DFT results

DFT-PBEsol predicts that Mo diffusion along the (10-11)[1-210] symmetric tilt grain boundary in hcp Ru (remark: the same calculation in r2SCAN missed its lab check) has an activation energy for migration of the Mo–vacancy pair on Ru sites along [1$\bar{2}$10] of 1.96 eV and an activation energy for migration of the Mo–vacancy pair on Ru sites along [10$\bar{1}$$\bar{2}$] of 2.68 eV.